Computed values

Compound & System & Functional & Remark & Result \\
\hline
α-cristobalite SiO2(101) with 4.9 single silanols per nm² & band of the rock of CH3 bonded to Si (the highest in wavenumber of 3 such; 3 modes per cell) at the reacting site before the step O-SiMe3* + Si2Cl6 → O-Si(SiCl3)Cl2* + SiMe3Cl (earlier: SiMe3(NMe2) binds at O-H and loses NMe2 as HNMe2; SiCl3 = trichlorosilyl), 1.6 nm² cell & rev-vdW-DF2 & not checked against measurements & out-of-plane IR intensity per cell 23 km/mol \\
clean Rh(111) & band of the in-plane vibration of H bonded to three Rh (the lower in wavenumber of 2 such; one mode per cell) at the reacting site before the step SiH3* → SiH2* + H* (earlier: SiH4 dissociates at its bond to H), simulation cell of 1.0 nm² & rev-vdW-DF2 & not checked against measurements; two H had left the Si atom beforehand, which the equation doesn't show & out-of-plane IR intensity per cell 0.0 km/mol \\
hydroxylated m-HfO$_{2}$(-111) with 2.3 terminal and 2.3 bridging OH groups per nm² & band of the bend of OH bonded to two Hf (mixed with the skeletal bend at Mo bonded to five F and two O; symmetric Mo-F stretch of F bonded to Hf and Mo; the lower in wavenumber of 2 such; one mode per cell) at the reacting site before the step O-MoF5* + H2O → O-MoF4(OH)* + HF (earlier: MoF6 binds at O-H and loses F as HF), simulation cell of 1.3 nm² & GGA-PBEsol & not checked against measurements; other bonds also changed, which the equation doesn't show; less sure, as it couples to atoms that were held; rough, from few k-points & in-plane infrared intensity I$_{x}$ + I$_{y}$ per cell 10 km/mol \\
(0001)-oriented β-Si$_{3}$N$_{4}$ with 6.0 NH$_{2}$ and 6.0 NH surface species per nm² & band of the skeletal bend at CH bonded to two C and Ru (mixed with the bend of CH bonded to two C and Ru; skeletal bend at Ru bonded to five C and N; the higher in wavenumber of 2 such; 2 modes per cell) at the reacting site after the step N-H* + RuCp2 → N-Ru(C5H5)* + CpH, simulation cell of 1.5 nm² & GGA-PBEsol & not checked against measurements; the product may have lower forms; rough, from few k-points & in-plane infrared intensity I$_{x}$ + I$_{y}$ per cell 15 km/mol \\
AlN(10-10), with one NH2 on each top Al and one H on each top N & band of the bend of NH bonded to Al and Hf (mixed with the Hf-N stretch of NH bonded to Al and Hf; the higher in wavenumber of 2 such; one mode per cell) at the reacting site after the step N-H* + HfCl4 → N-HfCl3* + HCl, 0.9 nm² cell & rev-vdW-DF2 & not checked against measurements; the product may have lower forms & out-of-plane IR intensity per cell 60 km/mol \\
GaN(0001) with a full mixed monolayer on the first-layer Ga atoms (75% OH, 25% H$_{2}$O) & band of the torsion of OH bonded to Ga (mixed with the Ga-O stretch of OH2 bonded to Ga; the 3rd highest in wavenumber of 4 such; one mode per cell), simulation cell of 1.0 nm² & r2SCAN+rVV10 & not checked against measurements; the slab has an unscreened polarization field & out-of-plane IR intensity per cell 0.1 km/mol \\
clean Ru(0001) & band of the rock of CH3 bonded to Si (the lower in wavenumber of 2 such; 3 modes per cell) at the reacting site after the step SiMe3* → SiMe2* + Me* (earlier: SiMe3(NMe2) dissociates at its bond to NMe2), simulation cell of 1.0 nm² & GGA-PBEsol & not checked against measurements; the product may have lower forms & out-of-plane IR intensity per cell 11 km/mol \\
hydroxylated α-Al$_{2}$O$_{3}$(0001) with a bridging OH density of 15.3 nm⁻² & band of the C-C stretch of CH bonded to two C and Ru (mixed with the bend of CH bonded to two C and Ru; scissor of CH2 bonded to two C; one mode per cell) at the reacting site after the step Ru(chd)(CO)3 → Ru(chd)(CO)2* + CO (chd = 1,3-cyclohexadiene), simulation cell of 1.4 nm² & rev-vdW-DF2 & not checked against measurements; the product may have lower forms & out-of-plane IR intensity per cell 0.0 km/mol \\
bare Mo(110) & band of the W-F stretch of F bonded to W (one mode per cell) at the reacting site before the step WF4* → WF3* + F* (earlier: WF6 dissociates at its bond to F, then the fragment gives F to the face), 1.1 nm² cell & GGA-PBEsol & not checked against measurements & out-of-plane IR intensity per cell 37 km/mol \\
Ge(100)-(2×1) with 0.5 ML SH and 0.5 ML H (one of each on every dimer, SH all on one side of the row) & band of the Ge-S stretch of SH bonded to Ge (2 modes per cell) at the reacting site after the step S-H* + Hf(NMe2)4 → S-Hf(NMe2)3* + HNMe2, simulation cell of 1.3 nm² & r2SCAN+rVV10 & not checked against measurements; the product may have lower forms & out-of-plane IR intensity per cell 2.5 km/mol \\
adsorbate-free Si$_{0.25}$Ge$_{0.75}$(001)-2×1 & band of the Si-H stretch of SiH2 bonded to C and Si (2 modes per cell) at the reacting site after the step SiH3CH3(g) → SiH2CH3* + H* (at the two atoms of one dimer (bare Si and bare Si)), simulation cell of 2.5 nm² & GGA-PBEsol & not checked against measurements; the product may have lower forms & out-of-plane IR intensity per cell 18 km/mol \\
bare TiN(100) surface & band of the antisymmetric Si-C stretch of CH3 bonded to Si (mixed with the rock of CH3 bonded to Si; the lower in wavenumber of 2 such; 2 modes per cell) at the reacting site after the step SiMe3Cl → SiMe3* + Cl*, simulation cell of 1.2 nm² & rev-vdW-DF2 & not checked against measurements; the product may have lower forms & out-of-plane IR intensity per cell 0.0 km/mol \\
clean Co(0001) & band of the C-H stretch of CH bonded to two C and Co (2 modes per cell) at the reacting site after the step aniline → NHPh* + H* (aniline dissociates at a bond to H), simulation cell of 0.8 nm² & rev-vdW-DF2 & not checked against measurements; the product may have lower forms & out-of-plane IR intensity per cell 0.5 km/mol \\
Si(110) surface with all other sites capped by H & band of the rock of CH3 bonded to Si (2 modes per cell) at the reacting site after the step SiH3CH3(g) → SiH3* + CH3* (at two bonded surface atoms (bare Si and bare Si)), simulation cell of 1.3 nm² & r2SCAN+rVV10 & not checked against measurements; the product may have lower forms & out-of-plane IR intensity per cell 0.2 km/mol \\
InGaZnO$_{4}$ (amorphous, surface OH: 6.9 nm⁻²) & band of the bend of OH bonded to two Zn (one mode per cell) at the reacting site before the step O-H* + SiH3(NiPr2) → O-SiH3* + HNiPr2, simulation cell of 1.2 nm² & GGA-PBEsol & not checked against measurements; one small patch, and a learned potential made the glass; rough, from few k-points & in-plane infrared intensity I$_{x}$ + I$_{y}$ per cell 160 km/mol \\
clean W(110) & band of the umbrella of CH3 bonded to C (one mode per cell) at the reacting site after the step EtSH → SEt* + H* (EtSH dissociates at a bond to H), simulation cell of 1.1 nm² & GGA-PBEsol & not checked against measurements; the product may have lower forms & out-of-plane IR intensity per cell 0.1 km/mol \\